Computed values

CH2OH adsorbed on Ru(0001) precovered with 1.3 hfac per nm², 1.59 nm² cell, hfac: hexafluoroacetylacetonate by r2SCAN+rVV10//rev-vdW-DF2 (remark: the same calculation in rev-vdW-DF2 missed its lab check on clean surfaces; the clean surface's cell may differ in width) => change in adsorption energy from the clean surface (positive if weaker) -0.34 eV